| formula | space group | case | theory | calculated band gap [eV] |
|---|---|---|---|---|
| NbMoSnC | P-3m1 | - | r²SCAN | 0.00 |
| monoclinic Sn₂Ti₅HfO | No. 8 | lattice fixed to that of Ti₅CrSn₂O | SOGGA | 0.00 |
| KSrSb | P4/nmm | - | LAK | 1.76 |
| Cd6Zn2Se5Te3 | P3m1 | +0.75% shear strain between [0001] and [1-100] | HSE06 | 0.92 |